First-principles data

When AlYScN$_{3}$ in P3m1 is calculated with PW91, the theoretical smallest direct gap is 1.563 eV.